DFT results

- V<sub>2</sub>SiGe (Pmmm): PBE density of states within about 0.2 eV of the Fermi level 0.738 states/eV per atom
- NiCoRuAl3 (P4mm): r²SCAN density of states within about 0.2 eV of the Fermi level 0.372 states/eV per atom
- YCd<sub>3</sub> (Fm-3m): PBE density of states within about 0.2 eV of the Fermi level 0.341 states/eV per atom, mean Fermi velocity 8.185 10⁵ m/s, Drude plasma energy (mean over directions) 5.168 eV, resistivity times mean free path, ρλ (mean over directions) 15.49 10⁻¹⁶ Ω m²
- NbTiCN (P3m1): PBEsol density of states within about 0.2 eV of the Fermi level 0.449 states/eV per atom, mean Fermi velocity 3.282 10⁵ m/s
- InAlO<sub>3</sub> (Pm-3m), on the lattice of LaAlO3: AM05 density of states within about 0.2 eV of the Fermi level 0.282 states/eV per atom
- FeNiB (Fmmm): LDA density of states within about 0.2 eV of the Fermi level 0.776 states/eV per atom, spin polarisation near the Fermi level -24.30 %, largest spin moment on one atom 1.982 μB
- tungsten dioxide (P4<sub>2</sub>/mnm), on the lattice of GeO2: r²SCAN density of states within about 0.2 eV of the Fermi level 0.489 states/eV per atom
- Ga<sub>4</sub>S<sub>3</sub>Te<sub>3</sub> (C2/m), on the lattice of Sb4S3Te3: rVV10 density of states within about 0.2 eV of the Fermi level 0.459 states/eV per atom
- Pd3AgCuIn (P-6m2), at 2.5 GPa: WC density of states within about 0.2 eV of the Fermi level 0.367 states/eV per atom
- ReSSe (R3m): LDA density of states within about 0.2 eV of the Fermi level 1.001 states/eV per atom, mean Fermi velocity 2.295 10⁵ m/s
- MgAlCH (P4/mmm), -1.5% uniaxial strain along [110]: PBE+D3 density of states within about 0.2 eV of the Fermi level 0.105 states/eV per atom, energy relative to the unstrained cell 1.167 meV/atom, uniaxial stress, positive in tension -2.434 GPa
- copper gallium oxide (Cmmm): PBE (remark: doubtful) density of states within about 0.2 eV of the Fermi level 0.267 states/eV per atom
- Au<sub>3</sub>Cu<sub>3</sub>Sn<sub>2</sub> (Pmm2): PBE density of states within about 0.2 eV of the Fermi level 0.262 states/eV per atom
- AuPd3 (I4/mmm): PBEsol density of states within about 0.2 eV of the Fermi level 1.450 states/eV per atom, mean Fermi velocity 2.516 10⁵ m/s
- FeCo<sub>5</sub> (Cm), +1.8% shear strain between [001] and [010]: PBEsol density of states within about 0.2 eV of the Fermi level 0.929 states/eV per atom, spin polarisation near the Fermi level -52.11 %, largest spin moment on one atom 2.395 μB, energy relative to the unstrained cell 0.909 meV/atom, shear stress 1.545 GPa
- Cr<sub>4</sub>GaAlC<sub>2</sub> (P-6m2), +1% biaxial strain in the (0001) plane, other dimensions held: PBE density of states within about 0.2 eV of the Fermi level 0.888 states/eV per atom, energy relative to the unstrained cell 2.941 meV/atom, mean in-plane stress, positive in tension 4.086 GPa